When Lu4PdGe8 in No. 25 (pressurized to 2.5 GPa) is calculated with PBEsol, the DOS within ~0.4 eV of EF is 0.342 states/eV per atom.
When HfTi7Si8 in Pm (-1.5% biaxial strain in the (001) plane) is calculated with rev-vdW-DF2, the DOS within ~0.4 eV of EF is 0.397 states/eV per atom.
We ran MS2 on WTiO4 in No. 31 ((001) in-plane biaxial strain of -2%) and found that its DOS within ~0.4 eV of EF is 0.368 states/eV per atom.
We ran rSCAN on TiTaC in No. 74 ((001) in-plane biaxial strain of +2.25%) (remark: doubtful: the average over energy may be far from the value at the Fermi level itself, and can even change the other way) and found that its DOS within ~0.4 eV of EF is 0.567 states/eV per atom.
We ran RPBE on SnZnSe2 in No. 140 and found that its DOS within ~0.4 eV of EF is 0.431 states/eV per atom.
When Li2CuS2 in No. 115 (ordered P-4m2 structure with 67% unlike-atom pairs) is calculated with vdW-DF2, the DOS within ~0.4 eV of EF is 0.574 states/eV per atom.
We ran r2SCAN on NbNi9Al2 in P4/mmm (remark: doubtful) and found that its DOS within ~0.4 eV of EF is 0.481 states/eV per atom.
We ran TPSS on Hf4Co7Ge6 in No. 229 and found that its DOS within ~0.4 eV of EF is 0.453 states/eV per atom.